First-principles data

Ag2RhCl6 [R-3], 2D sheet, 1 monolayer by DFT-LDA -> density of states within about 0.2 eV of the Fermi level 1.299 states/eV per atom